Simulation summary

formula & system & functional & remark & energy of the final state relative to the neutral dangling bond alone, H2 in the gas and an electron at the conduction edge of Si0.5Ge0.5 [eV] \\
\hline
a Si dangling bond (backed by one Ge, one O and one Si) near the interface of SiO2 on Si0.5Ge0.5(001) strained to Si & 0.7 Å into the Si0.5Ge0.5 from interface 2, total charge -1, reaction: Si-H + H in a bond of the channel → bare Si + H2 & DFT-r2SCAN & one path at one site in one model; the bonds that change differ from those named; the products have a lower arrangement; the same calculation in HSE06 missed its lab check & 0.70 \\